Compound; Method; Remark; Result
a-In2O3-SiO2-ZnO (21.7 mol% SiO2 and 11.7 mol% ZnO, balance In2O3); r2SCAN with HSE06's shift; a learned potential made the glass; n(633 nm) 2.020
amorphous Si91La9 oxynitride with 77% N; r2SCAN+rVV10; a learned potential made the glass; "density 3.380 g/cm3; Young modulus 195 GPa; mean coordination of the cations 4.26; average nearest-neighbor bond length 1.852 Å; formation energy -1.54 eV/atom"
amorphous Sn53In36Zn11 oxide; r2SCAN; a learned potential made the glass; static dielectric constant 14.1
a-Te37Se32Si31; r2SCAN+rVV10; a learned potential made the glass; "density 3.916 g/cm3; Young modulus 13.3 GPa; average coordination number 2.63; average nearest-neighbor bond length 2.430 Å; formation energy -0.178 eV/atom"
a-Si0.45C0.23H0.21N0.11 (density 2.408 g/cm³); r2SCAN+rVV10; a learned potential made the glass; "Young modulus 164 GPa; average nearest-neighbor bond length 1.932 Å; formation energy -0.106 eV/atom; hydrostatic pressure P -2.6 GPa"
a-Se55Ga30Ge8S7; r2SCAN+rVV10; a learned potential made the glass; "density 4.513 g/cm3; Young modulus 31.8 GPa; average coordination number 3.06; average nearest-neighbor bond length 2.417 Å; formation energy -0.496 eV/atom"
a-Al2O3-SiO2-TiO2-La2O3 (36.8 mol% SiO2, 16.2 mol% TiO2 and 4.4 mol% La2O3, balance Al2O3); r2SCAN with HSE06's shift; a learned potential made the glass; "computed E_g (Tauc) 4.28 eV; n(633 nm) 1.731"
a-Si0.5Te0.5O2; r2SCAN with HSE06's shift; a learned potential made the glass; "computed E_g (Tauc) 3.65 eV; n(633 nm) 1.846"
a-Hf0.37La0.31Al0.25Zr0.07O1.21N0.34; r2SCAN; a learned potential made the glass; static dielectric constant 20.1
a-SnO2-WO3-GeO2 (18 mol% WO3 and 16 mol% GeO2, balance SnO2); r2SCAN with HSE06's shift; a learned potential made the glass; "computed E_g (Tauc) 3.39 eV; n(633 nm) 1.945"
a-Si0.52C0.26N0.22 (density 2.843 g/cm³); r2SCAN with HSE06's shift; "a learned potential made the glass; this method failed a lab check: refractive index"; n(633 nm) 2.775
a-Y2O3-La2O3-HfO2 (29.1 mol% Y2O3 and 28.3 mol% La2O3, balance HfO2); r2SCAN; a learned potential made the glass; static dielectric constant 22.2
amorphous Ti48Ta25Ge20Nb7 oxide; r2SCAN with HSE06's shift; a learned potential made the glass; "computed E_g (Tauc) 4.40 eV; n(633 nm) 2.152"
amorphous Al2O3/ZrO2-doped HfO2 (15.6 mol% Al2O3 and 6.9 mol% ZrO2); r2SCAN; a learned potential made the glass; static dielectric constant 18.2
amorphous Co77P16Hf7; r2SCAN; a learned potential made the glass; "density 9.040 g/cm3; average coordination number 12.1; average nearest-neighbor bond length 2.533 Å; formation energy -0.158 eV/atom"
a-C0.7Si0.3 (density 2.770 g/cm³); r2SCAN+rVV10; a learned potential made the glass; "Young modulus 269 GPa; average nearest-neighbor bond length 1.761 Å; formation energy 0.506 eV/atom; hydrostatic pressure P 0.54 GPa"